Simulation summary

According to PBEsol ΔSCF on r2SCAN+rVV10 geometries, a surface Zr atom (bonded to 6 O, and to N of the adsorbate; 1.0 Å below the adsorbate-free surface's top heavy atom) beside the adsorbed product of the step O-H* + ZrCp(NMe2)3 → O-Zr(C5H5)(NMe2)2* + HNMe2 on hydroxylated monoclinic ZrO2(001), with 7.5 bridging OH per nm² (coverage 0.93 per nm²) (remark: its lab check passed, but had no case like this; its calibration, in a metal, may not carry over; the product may have lower forms; less sure for a transition metal in a compound) has a core-level Zr 3d5/2 binding energy (from the vacuum level of the adsorbate-free surface, calibrated to one measured line) of 186.16 eV.